First-principles data

compound & system & method & remark & result \\
\hline
amorphous SiO$_2$ with 4.1 OH per 100 Å² of surface & reaction O-H* + Ru(tmm)(CO)3 → O-Ru(CO)3(tmm·H)* (Ru(tmm)(CO)3 = tricarbonyl(trimethylenemethane)ruthenium) at a full inhibitor layer of trimethoxy(propyl)silane (bound by Si(nPr)(OMe)3 + H* → SiC5H13O2* + CH4O; 2.8 per nm²), A = 1.45 nm², P = 10 Pa & transition-state theory on optB88-vdW//r²SCAN+rVV10 & not checked against measurements; an upper limit; from a constrained structure, not a true saddle; one patch of a glass that a learned potential made; the final products' energy is unknown; the slab has a lower form; the true top may be higher; with estimated vibrations & log10 of net reaction events per site per second at 150 °C, disregarding competing reactions -20.7; log10 of net reaction events per site per second at 250 °C, disregarding competing reactions -17.1; log10 of net reaction events per site per second at 350 °C, disregarding competing reactions -14.6 \\
clean W(110) surface & reaction [C4H7O]* + HfCp2Me2 → Me* + [C4H7O]Hf(C5H5)2Me* (HfCp2Me2 = bis(cyclopentadienyl)dimethylhafnium) at a full inhibitor layer of butanal (bound by butanal → C4H7O* + ½ H2; 4.0 per nm²), less one molecule per cell,, A = 1.48 nm², P = 10 Pa & transition-state theory on rev-vdW-DF2//r²SCAN+rVV10 & not checked against measurements; the product can fall back, so it assumes a further step that takes 1 s; with estimated vibrations & log10 of net reaction events per site per second at 150 °C, disregarding competing reactions -6.3; log10 of net reaction events per site per second at 250 °C, disregarding competing reactions -5.8; log10 of net reaction events per site per second at 350 °C, disregarding competing reactions -6.4 \\
amorphous Al$_2$O$_3$ with 7.2 OH per 100 Å² of surface & reaction butanal → butanal* (bound by its C and its O), A = 1.11 nm², P = 10 Pa & transition-state theory on rev-vdW-DF2//r²SCAN+rVV10 & this method missed its lab check on sticking probabilities; includes a surface proton's move; one patch of a glass that a learned potential made; the product can fall back, so it assumes a further step that takes 1 s; the product is barely a minimum; the slab has a lower form; with estimated vibrations & log10 of net reaction events per site per second at 150 °C, disregarding competing reactions -10.6; log10 of net reaction events per site per second at 250 °C, disregarding competing reactions -11.5; log10 of net reaction events per site per second at 350 °C, disregarding competing reactions -12.0; log10 of net reaction events per site per second at 450 °C, disregarding competing reactions -12.4 \\
amorphous Si3N4 with 4.3 NH2 and 4.3 NH per nm² & reaction [C5H7O2]* + Hf(OiPr)4 → OiPr* + [C5H7O2]Hf(OiPr)3 (Hf(OiPr)4 = tetraisopropoxohafnium) at a full inhibitor layer of acetylacetone (enol) (bound by Hacac + NH2* → C5H7O2* + NH3; 3.4 per nm²), 1.16 nm² cell, gas at 10 Pa & transition-state theory on optB88-vdW//r²SCAN+rVV10 & not checked against measurements; crowded by its periodic images; from a constrained structure, not a true saddle; its edge-sharing tetrahedra may be unusually reactive; one patch of a glass that a learned potential made; the final products' energy is unknown; the slab has a lower form; with estimated vibrations & log10 of net reaction events per site per second at 150 °C, disregarding competing reactions -55.2; log10 of net reaction events per site per second at 250 °C, disregarding competing reactions -45.3; log10 of net reaction events per site per second at 350 °C, disregarding competing reactions -39.1 \\
clean Ru(0001) surface & reaction [C5H14NSi]* + Ta(NMe2)5 → NMe2* + [C5H14NSi]Ta(NMe2)4* (Ta(NMe2)5 = pentakis(dimethylamido)tantalum) at a full inhibitor layer of (dimethylamino)trimethylsilane (bound by SiMe3(NMe2) → SiC5H14N* + ½ H2; 1.9 per nm²), less one molecule per cell,, A = 1.57 nm², P = 10 Pa & transition-state theory on rev-vdW-DF2//r²SCAN+rVV10 & not checked against measurements; from a constrained structure, not a true saddle; the final products' energy is unknown; with estimated vibrations & log10 of net reaction events per site per second at 150 °C, disregarding competing reactions -34.2; log10 of net reaction events per site per second at 250 °C, disregarding competing reactions -28.9; log10 of net reaction events per site per second at 350 °C, disregarding competing reactions -25.4 \\
bare TiN(100) surface & reaction [C4H9S]* + WF6 → F* + [C4H9S]WF5 at a full inhibitor layer of butanethiol (bound by BuSH → C4H9S* + ½ H2; 5.6 per nm²), less one molecule per cell,, A = 1.78 nm², P = 10 Pa & transition-state theory on r²SCAN+rVV10 & not checked against measurements; an unconfirmed saddle; other bonds change too; the reference layer relaxed to a lower form; with estimated vibrations & log10 of net reaction events per site per second at 250 °C, disregarding competing reactions 2.1; log10 of net reaction events per site per second at 400 °C, disregarding competing reactions 1.6; log10 of net reaction events per site per second at 550 °C, disregarding competing reactions 1.2 \\
Cu$_2$O(100) with 5.6 bridging OH/nm² (model of native copper oxide) & reaction O-H* + Ru(tmm)(CO)3 → O-Ru(CO)3(tmm·H)* (Ru(tmm)(CO)3 = tricarbonyl(trimethylenemethane)ruthenium) at a full inhibitor layer of (dimethylamino)trimethylsilane (bound by SiMe3(NMe2) + H* → SiC3H9* + C2H7N; 2.8 per nm²), less one molecule per cell,, A = 1.43 nm², P = 10 Pa & transition-state theory on r²SCAN+rVV10 & not checked against measurements; the product can fall back, so it assumes a further step that takes 1 s; with estimated vibrations & log10 of net reaction events per site per second at 150 °C, disregarding competing reactions -13.4; log10 of net reaction events per site per second at 250 °C, disregarding competing reactions -13.5; log10 of net reaction events per site per second at 350 °C, disregarding competing reactions -13.5 \\
amorphous HfO$_2$ with 6.7 OH per 100 Å² of surface & reaction MoCl5 → MoCl4* + Cl* at a full inhibitor layer of (dimethylamino)trimethylsilane (bound by SiMe3(NMe2) + H* → SiC3H9* + C2H7N; 2.5 per nm²), less one molecule per cell,, A = 1.19 nm², P = 10 Pa & transition-state theory on rev-vdW-DF2//r²SCAN+rVV10 & not checked against measurements; one patch of a glass that a learned potential made; the product can fall back, so it assumes a further step that takes 1 s; with estimated vibrations & log10 of net reaction events per site per second at 250 °C, disregarding competing reactions -9.2; log10 of net reaction events per site per second at 400 °C, disregarding competing reactions -8.7; log10 of net reaction events per site per second at 550 °C, disregarding competing reactions -9.6 \\
bare Cu(111) & reaction Hf(NMe2)4 → C8H23HfN4* + H* (by C-H scission; Hf(NMe2)4 = tetrakis(dimethylamido)hafnium) at a full inhibitor layer of butylamine (bound by BuNH2 → C4H10N* + ½ H2; 6.1 per nm²), less one molecule per cell,, 1.48 nm² cell, gas at 10 Pa & transition-state theory on r²SCAN+rVV10 & not checked against measurements; a product has no bond to the surface, and might desorb; assumes that the H is carried off; with estimated vibrations & log10 of net reaction events per site per second at 150 °C, disregarding competing reactions -29.6; log10 of net reaction events per site per second at 250 °C, disregarding competing reactions -25.0; log10 of net reaction events per site per second at 350 °C, disregarding competing reactions -21.8 \\